Calculated properties

formula, symmetry, method, result
Sb2SiO5, "P2_1/c, #14", "a learned potential, harmonic, on a structure that the potential relaxed and DFT didn't", "lowest zone-center optical phonon frequency (MLIP, imaginary shown as negative) 29 1/cm; highest zone-centre mode wavenumber from an ML force field neglecting LO/TO splitting 1032 1/cm; lowest vibrational wavenumber among modes that double the unit cell (machine-learned force field, negative when imaginary) 22 1/cm; largest imaginary phonon frequency from a machine-learning potential (given as negative, 0 if none) 0 1/cm; highest phonon wavenumber calculated with a machine-learning force field 1063 1/cm; average phonon frequency from a machine-learning interatomic potential 418 1/cm"
Cd3In2Te6, "R3, #146", r2SCAN meta-GGA, E_f -0.51 eV per atom
Cs2LiTlF6, "R-3m, #166", r2SCAN meta-GGA, lowest optical phonon frequency -51 1/cm
ThPd2, "I4/mmm, #139", r²SCAN+rVV10, net magnetic moment μ 0.00 μB/atom